First-principles data

Formula; Space group; Theory; Result
C4H11NO2S; Pmn21; r²SCAN+rVV10; "N quadrupolar coupling constant C_Q (absolute value) 4.35 MHz; highest N NQR frequency 3.73 MHz; EFG tensor eigenvalue V_zz for S -4.29 ×10²¹ V/m²; S quadrupolar asymmetry parameter η_Q 0.89; S quadrupolar coupling constant C_Q (absolute value) 7.20 MHz; highest S NQR frequency 4.04 MHz"
CeMgTcN3; P2_1/m, No. 11; r2SCAN; "Tc quadrupolar coupling constant C_Q (absolute value) 27.1 MHz; highest Tc NQR frequency 4.50 MHz"